Calculations on an In_S center in monoclinic AuInS [#14] with r2SCAN with HSE06 band edges (remark: further charges may be stable) yield a zero-phonon line for hole capture in charge state +2 of 0.69 eV, a reorganisation energy λ for hole capture by a centre of charge +2 of 0.16 eV, a mean phonon energy ħω for hole capture at q = +2 of 17 meV, a S (Huang–Rhys, lower bound) for h⁺ capture at q = +2 of 9.8, a classical hole capture barrier from the configuration coordinate diagram (initial charge +2) of 0.44 eV and a peak photon energy emitted if hole capture by the +2 charge state is radiative of 0.53 eV.
With r2SCAN with HSE06 band edges, we obtain for a Ni_Y center in xenotime YPO4 a zero-phonon line for hole capture in charge state -2 of 5.54 eV, a reorganisation energy λ for hole capture by a centre of charge -2 of 1.42 eV, a mean phonon energy ħω for hole capture at q = -2 of 60 meV, a classical hole capture barrier from the configuration coordinate diagram (initial charge -2) of 3.00 eV, a peak photon energy emitted if hole capture by the -2 charge state is radiative of 4.12 eV and a spectral width of the emission at T = 300 K (h⁺ capture, initial q = -2) of 0.76 eV.
With r2SCAN+rVV10 with HSE06 band edges, we obtain for a Cl_O center in triclinic C14H13N5O5 [#2] (site multiplicity 2, Wyckoff letter i, coordinates 0.38, 0.73, 0.93) a ZPL position for electron capture by a center of charge +1 of 1.68 eV, a reorganization energy for electron capture by the q = +1 defect of 0.42 eV, an average phonon energy for electron capture in charge state +1 of 110 meV, a classical barrier for nonradiative electron capture in the +1 charge state of 0.95 eV, a peak emission energy E_em for electron capture at charge +1 (if radiative) of 1.26 eV and an emission FWHM at 300 K for electron capture in charge state +1 of 0.51 eV.
With r2SCAN+rVV10 with HSE06 band edges, we obtain for a Zn_i center in monoclinic MgZn2Te3 [#9] (remark: further charges may be stable) a ZPL position for electron capture by a center of charge +2 of 1.31 eV, a reorganization energy for electron capture by the q = +2 defect of 0.38 eV, a peak emission energy E_em for electron capture at charge +2 (if radiative) of 0.93 eV and an emission FWHM at 300 K for electron capture in charge state +2 of 0.33 eV.
Calculations on Co on Sn's site in Ag2BeSnS4 [I-4] with r2SCAN with HSE06 band edges yield a ZPL position for electron capture by a center of charge 0 of 1.27 eV, a reorganization energy for electron capture by the q = 0 defect of 0.13 eV, a peak emission energy E_em for electron capture at charge 0 (if radiative) of 1.15 eV and an emission FWHM at 300 K for electron capture in charge state 0 of 0.19 eV.
Calculations on a S_F center in cubic Ca2NF [#227] with r2SCAN with HSE06 band edges (remark: further charges may be stable) yield a ZPL position for electron capture by a center of charge 0 of 2.21 eV, a reorganization energy for electron capture by the q = 0 defect of 0.60 eV, an average phonon energy for electron capture in charge state 0 of 52 meV, a lower bound on the electron–phonon coupling strength (Huang–Rhys S) for electron capture at defect charge 0 of 11.5, a classical barrier for nonradiative electron capture in the 0 charge state of 1.08 eV and a peak emission energy E_em for electron capture at charge 0 (if radiative) of 1.61 eV.
With r2SCAN with HSE06 band edges, we obtain for Cr on Cu's site in stannite Cu2HgGeS4 [I-42m] a zero-phonon line for hole capture in charge state 0 of 0.93 eV, a reorganisation energy λ for hole capture by a centre of charge 0 of 0.14 eV, a peak photon energy emitted if hole capture by the 0 charge state is radiative of 0.79 eV and a spectral width of the emission at T = 300 K (h⁺ capture, initial q = 0) of 0.20 eV.
With r2SCAN with HSE06 band edges, we obtain for a H_i center in monoclinic Ag2Ti4O9 [#12] a zero-phonon line for hole capture in charge state 0 of 2.54 eV, a reorganisation energy λ for hole capture by a centre of charge 0 of 0.62 eV, a mean phonon energy ħω for hole capture at q = 0 of 91 meV, a S (Huang–Rhys, lower bound) for h⁺ capture at q = 0 of 6.8, a classical hole capture barrier from the configuration coordinate diagram (initial charge 0) of 1.49 eV and a peak photon energy emitted if hole capture by the 0 charge state is radiative of 1.92 eV.
With r2SCAN with HSE06 band edges, we obtain for an O_i center in rhombohedral Mg3TeO6 [#146] a ZPL position for electron capture by a center of charge +1 of 3.67 eV, a reorganization energy for electron capture by the q = +1 defect of 1.30 eV, an average phonon energy for electron capture in charge state +1 of 62 meV, a lower bound on the electron–phonon coupling strength (Huang–Rhys S) for electron capture at defect charge +1 of 20.9, a classical barrier for nonradiative electron capture in the +1 charge state of 1.08 eV and a peak emission energy E_em for electron capture at charge +1 (if radiative) of 2.37 eV.
Calculations on a V_Ga center in monoclinic GaAlTe3 [#9] with r2SCAN+rVV10 with HSE06 band edges yield a ZPL position for electron capture by a center of charge 0 of 0.92 eV, a reorganization energy for electron capture by the q = 0 defect of 0.39 eV, an average phonon energy for electron capture in charge state 0 of 20 meV, a lower bound on the electron–phonon coupling strength (Huang–Rhys S) for electron capture at defect charge 0 of 19.8, a classical barrier for nonradiative electron capture in the 0 charge state of 0.18 eV and a peak emission energy E_em for electron capture at charge 0 (if radiative) of 0.53 eV.
Calculations on a Li_Zn center in tetragonal Mg2CdZnS4 [#121] with r2SCAN with HSE06 band edges yield a ZPL position for electron capture by a center of charge 0 of 2.64 eV, a reorganization energy for electron capture by the q = 0 defect of 0.75 eV, an average phonon energy for electron capture in charge state 0 of 29 meV, a lower bound on the electron–phonon coupling strength (Huang–Rhys S) for electron capture at defect charge 0 of 26.4, a classical barrier for nonradiative electron capture in the 0 charge state of 1.18 eV and a peak emission energy E_em for electron capture at charge 0 (if radiative) of 1.88 eV.
With r2SCAN with HSE06 band edges, we obtain for an In_Sr center in double perovskite Sr2InNbO6 [#14] a zero-phonon line for hole capture in charge state -1 of 3.25 eV, a reorganisation energy λ for hole capture by a centre of charge -1 of 1.14 eV, a mean phonon energy ħω for hole capture at q = -1 of 43 meV, a S (Huang–Rhys, lower bound) for h⁺ capture at q = -1 of 26.3, a classical hole capture barrier from the configuration coordinate diagram (initial charge -1) of 0.98 eV and a peak photon energy emitted if hole capture by the -1 charge state is radiative of 2.11 eV.
Calculations on S on N's site in Y2(CN2)3 [R-3c] with r2SCAN with HSE06 band edges yield a zero-phonon line for hole capture in charge state -1 of 2.84 eV, a reorganisation energy λ for hole capture by a centre of charge -1 of 1.42 eV, a mean phonon energy ħω for hole capture at q = -1 of 37 meV, a S (Huang–Rhys, lower bound) for h⁺ capture at q = -1 of 38.3, a classical hole capture barrier from the configuration coordinate diagram (initial charge -1) of 0.35 eV and a peak photon energy emitted if hole capture by the -1 charge state is radiative of 1.42 eV.
Calculations on a Re_Mo center in 2H-MoS2 [#194] with r2SCAN+rVV10 with HSE06 band edges yield a zero-phonon line for hole capture in charge state 0 of 1.07 eV, a reorganisation energy λ for hole capture by a centre of charge 0 of 0.17 eV, a mean phonon energy ħω for hole capture at q = 0 of 24 meV, a S (Huang–Rhys, lower bound) for h⁺ capture at q = 0 of 7.2, a classical hole capture barrier from the configuration coordinate diagram (initial charge 0) of 1.19 eV and a peak photon energy emitted if hole capture by the 0 charge state is radiative of 0.90 eV.
With r2SCAN+rVV10 with HSE06 band edges, we obtain for Cl vacancy in ScOCl [Pmmn] (remark: further charges may be stable) a zero-phonon line for hole capture in charge state 0 of 4.49 eV, a reorganisation energy λ for hole capture by a centre of charge 0 of 1.03 eV, a mean phonon energy ħω for hole capture at q = 0 of 49 meV, a S (Huang–Rhys, lower bound) for h⁺ capture at q = 0 of 20.9, a classical hole capture barrier from the configuration coordinate diagram (initial charge 0) of 2.89 eV and a peak photon energy emitted if hole capture by the 0 charge state is radiative of 3.46 eV.
Calculations on a V_Ca center in monoclinic SrCa5S6 [#12] (4g (0, 0.33, 0)) with r2SCAN with HSE06 band edges yield a ZPL position for electron capture by a center of charge -1 of 2.58 eV, a reorganization energy for electron capture by the q = -1 defect of 0.49 eV, an average phonon energy for electron capture in charge state -1 of 30 meV, a lower bound on the electron–phonon coupling strength (Huang–Rhys S) for electron capture at defect charge -1 of 16.7, a classical barrier for nonradiative electron capture in the -1 charge state of 2.20 eV and a peak emission energy E_em for electron capture at charge -1 (if radiative) of 2.08 eV.